First-principles data

Within r2SCAN meta-GGA, the (001) face of Bi4Ta2O11 (P-1, No. 2) (outermost layer half a plane of O, subsurface O) is found to have a displacement of surface oxygen atoms away from the middle of the slab of 0.06 angstrom. The (010) face of Sr6Se5S (C2/m, No. 12) (outermost layer Sr2Se2, subsurface Sr2SeS) was studied in r2SCAN+rVV10, where its displacement of surface strontium atoms away from the middle of the slab equals -0.16 angstrom and its displacement of surface selenium atoms away from the middle of the slab equals 0.00 angstrom. The (110) face of Ag2InSnS4 (Pmn21, No. 31) (outermost layer Sn, subsurface S) was studied in r2SCAN+rVV10, where its displacement of surface tin atoms away from the middle of the slab equals 0.21 angstrom. The (100) face of DyP (Fm-3m, No. 225) (outermost layer DyP, subsurface DyP) was studied in r2SCAN meta-GGA, where its displacement of surface phosphorus atoms away from the middle of the slab equals 0.03 angstrom and its displacement of surface dysprosium atoms away from the middle of the slab equals -0.10 angstrom.